Simulation summary

| Formula | Symmetry | Case | Functional | Remark | Nearest-neighbour distance d_NN of Pt (neighbour: O), charge +4 [Å] | Nearest-neighbour distance d_NN of Pt (neighbour: O), charge +2 [Å] | Nearest-neighbour distance d_NN of Pt (neighbour: O), charge 0 [Å] |
|---|---|---|---|---|---|---|---|
| monoclinic ZrO2 | P21/c | interstitial Pt | DD-RSH-CAM | this charge state isn't settled | 1.96 | 1.98 | 1.98 |